Al2YLaO6 [I-42m], +1.5% biaxial strain parallel to (001) / DFT (PBE) (remark: doubtful) / hole mass (harmonic mean over directions) 2.304 m_e
ZrHfSiGeO8 [I-4m2], +3.6% biaxial strain parallel to (001) / r2SCAN meta-GGA / hole mass (harmonic mean over directions) 2.518 m_e
GaAlAs2 [Cm], -0.8% uniaxial strain along [100] / DFT-LDA / hole mass (harmonic mean over directions) 0.144 m_e
ordered WS1.5Se0.5, 2D sheet / DFT-LDA / hole mass (harmonic mean over directions) 0.441 m_e
AlInO3 [R3c] / DFT (PBEsol) / hole mass (harmonic mean over directions) 2.684 m_e
V2NbTaO10 [Amm2], +2% biaxial strain parallel to (001) / PW91 (remark: doubtful) / hole mass (harmonic mean over directions) 2.086 m_e
Mg4HfSiO8 [C2/m], at 16 GPa / DFT (PBE) (remark: doubtful) / hole mass (harmonic mean over directions) 3.576 m_e
CaPbS2 [P4/mmm] / DFT (PBE) / hole mass (harmonic mean over directions) 0.132 m_e / shear modulus (Hill average) 32.24 GPa / Young's modulus (Hill average) 80.89 GPa / elastic constant C11 97.58 GPa / elastic constant C12 46.19 GPa
InScSiGeO7 [P1], +1.2% biaxial strain parallel to (001) / DFT (PBE) (remark: doubtful) / hole mass (harmonic mean over directions) 2.222 m_e
Sn2SrCaO6 [Amm2] / DFT (PBEsol) (remark: doubtful) / hole mass (harmonic mean over directions) 1.332 m_e
Mg2CdZn3O6 [P3m1], +2% biaxial strain in the (11-20) plane / rSCAN / hole mass (harmonic mean over directions) 1.196 m_e
ordered Ge0.5Si2.5N4 [Pm], -3% biaxial strain parallel to (001), zero out-of-plane strain / DFT (PBEsol) / hole mass (harmonic mean over directions) 1.203 m_e / mean in-plane stress, positive in tension -18.31 GPa